DFT results

formula  system  method  near-Fermi-level density of states (DOS, window half-width ≈ 0.2 eV) [states/eV per atom]
Rh8Pt  (110)-oriented film, about 11 Å thick ({100} on the underlying cubic axes), with Au for the outermost Rh  GGA-PBEsol  1.189